DFT results

Task: estimate the r2SCAN+rVV10 result for a C atom (in C6H18HfN3; bonded to 3 H and N; C-N 1.47 Å; one of 5 alike) of the adsorbed product of the step Hf(NMe2)4 → Hf(NMe2)3* + NMe2* on bare Mo(110) (coverage 0.89 per nm²) (remark: the product may have lower forms).
Answer: min. C-H bond distance 1.10 Å, largest bonded C–H distance 1.11 Å and height along the surface normal, measured from the adsorbate-free slab's topmost heavy atom 2.8 Å

Q: What does r2SCAN+rVV10 give for a C atom (bonded to 3 H and N; one of 3 alike) of intact adsorbed NMe3 on clean Ru(0001) (adsorbate coverage of 0.99 per nm²)?
A: The min. C-H bond distance is 1.09 Å, the largest bonded C–H distance is 1.10 Å, the carbon–nitrogen bond length is 1.48 Å and the height along the surface normal, measured from the adsorbate-free slab's topmost heavy atom is 2.9 Å.

Q: What does r2SCAN+rVV10 give for a C atom (bonded to 2 H, N and C; C-N 1.46 Å, C-C 1.52 Å; one of 3 alike) of intact adsorbed Hf(NEtMe)4 on amorphous SiO₂ with a surface OH density of 4.1 nm⁻² (adsorbate coverage of 0.69 per nm²) (remark: one small patch, and a learned potential made the glass; the surface is metastable, as it has a lower form; at best metastable, as a reacted form is lower)?
A: The min. C-H bond distance is 1.09 Å, the largest bonded C–H distance is 1.10 Å and the height along the surface normal, measured from the adsorbate-free slab's topmost heavy atom is 0.5 Å.